Computed values

| crystal | case | functional | remark | spin-up minus spin-down p occupation in the atom's PAW sphere [electrons] |
|---|---|---|---|---|
| ferroelectric orthorhombic HfO2 | Zr-O pair (Zr_Hf–O_i), charge +1, spin 1/2, about C1 symmetry, nucleus: O with 3 Hf at 2.12 to 2.21 Å and 1 Zr at 2.30 Å, 2.55 Å from the atom with the most spin | HSE | this charge is never the stable one; the electron may be partly the host's own | 0.013 |